InGa3P3Sb (space group R3m) was studied in r2SCAN, where its ρ_calc equals 4.720 g/cm³, its average nearest-neighbor distance equals 2.424 Å, its lattice constant a equals 4.056 Å, its c equals 39.91 Å and its mean Ga-site bond distance (CN = 4) equals 2.477 Å. Within r2SCAN, BaCuAgVS4 (space group C2) is found to have a ρ_calc of 4.440 g/cm³, an average nearest-neighbor distance of 2.377 Å, a lattice constant a of 9.472 Å, a b of 8.130 Å, a c of 6.344 Å and a β (conventional cell) of 131.7 degrees. Be2ScWS3O3 (space group P1) was studied in r2SCAN, where its ρ_calc equals 4.873 g/cm³, its average nearest-neighbor distance equals 1.855 Å, its lattice constant a equals 5.459 Å, its b equals 5.482 Å, its c equals 5.678 Å and its average distance from the Be site to the atoms in its nearest-neighbour shell equals 2.050 Å. Ca2Ir2Ag (space group Immm) was studied in r2SCAN, where its ρ_calc equals 8.905 g/cm³, its average nearest-neighbor distance equals 2.722 Å and its average bond length from Ir to its 10 closest atoms equals 2.924 Å. Within r2SCAN, Pt3Mg (space group Pm-3m) is found to have a ρ_calc of 16.69 g/cm³, an average nearest-neighbor distance of 2.778 Å, a lattice constant a of 3.929 Å and a mean Mg-site bond distance (CN = 12) of 2.778 Å. In experiments on it, a = 3.906 Å (Cu3Au type). Within r2SCAN, Ti3MoAl4 (space group C2) is found to have a ρ_calc of 4.570 g/cm³, an average nearest-neighbor distance of 2.674 Å, a lattice constant a of 9.319 Å, a b of 4.975 Å, a c of 5.651 Å and a β (conventional cell) of 105.4 degrees. Within PBEsol, La3Al (space group I4/mmm) is found to have a ρ_calc of 6.412 g/cm³, an average nearest-neighbor distance of 3.406 Å, a lattice constant a of 4.816 Å, a c of 9.907 Å and a mean Al-site bond distance (CN = 12) of 3.438 Å. In experiments on La3Al (hexagonal, P63/mmc), the density is 5.971 g/cm³ (X-ray density). Within PBEsol, Sr2Cu3Ge (space group R-3m) is found to have a ρ_calc of 6.360 g/cm³, an average nearest-neighbor distance of 2.845 Å, a lattice constant a of 5.511 Å, a c of 13.06 Å and a mean Cu-site bond distance (CN = 12) of 2.961 Å.